Ti2PtCuAl4 (space group Amm2) / r²SCAN+SOC / electronic density of states near the Fermi level (within about 0.2 eV) 0.679 states/eV per atom